Calculated properties

NiSi8Ti4Zr3 (Pm), neutral point defect Vac_Si (site 1 of 8), 32-atom cell / HSE06 / average DOS within approximately ±0.4 eV of the Fermi level 0.424 states/eV per atom
fluorite-type americium dioxide, point defect P_O, 1 in 16 / PBEsol (remark: doubtful) / average DOS within approximately ±0.4 eV of the Fermi level 0.905 states/eV per atom / DOS spin polarization near EF 98.07 %
Mg3Pt2Sn2 (P6_3/mmc), point defect Ag_Mg (11-fold site), 1 in 18 / HSEsol / average DOS within approximately ±0.4 eV of the Fermi level 0.261 states/eV per atom
AlPd7 (Fm-3m), neutral point defect Vac_Pd (next to 2 Al and 10 Pd), 32-atom cell / PBEsol / average DOS within approximately ±0.4 eV of the Fermi level 1.114 states/eV per atom
Mo4NbSSe9, neutral point defect Mo_Se (site 2 of 5) in a sheet, 30-atom cell / PBEsol / average DOS within approximately ±0.4 eV of the Fermi level 0.135 states/eV per atom
Pd2Ni12Ge7 (P-6), neutral Ge vacancy (site 3 of 3), 42-atom cell / r²SCAN+rVV10 / average DOS within approximately ±0.4 eV of the Fermi level 0.555 states/eV per atom
Au3Cu6Zn2 (C2/m) / r2SCAN / average DOS within approximately ±0.4 eV of the Fermi level 0.265 states/eV per atom / ΔH_mix relative to Au3Cu8 (C2/m) and Au3Zn8 (C2/m) -40.62 meV per atom
triiron silicide (Fe3Si) (Fm-3m), point defect Cu_Si, 25% Cu / HSE06 / average DOS within approximately ±0.4 eV of the Fermi level 0.414 states/eV per atom / DOS spin polarization near EF -44.66 % / total spin moment ms of the cell 34.32 μB / largest atomic spin magnetic moment 3.064 μB
Hf3NZn3 (Fd-3m), point defect Y_Hf, 1 in 12 / BEEF-vdW (remark: doubtful: the average over energy may be far from the value at the Fermi level itself, and can even change the other way) / average DOS within approximately ±0.4 eV of the Fermi level 0.585 states/eV per atom
Hf3AlN (Cmcm), F substituting for N, 1 in 6 / GAM / average DOS within approximately ±0.4 eV of the Fermi level 0.509 states/eV per atom
InNbPt6 (P4/mmm), point defect Ti_Nb, 1 in 4 / PBEsol / average DOS within approximately ±0.4 eV of the Fermi level 0.388 states/eV per atom
BaPtZn3 (I4mm), neutral Zn vacancy (5-fold site), 25-atom cell / HSE06 / average DOS within approximately ±0.4 eV of the Fermi level 0.411 states/eV per atom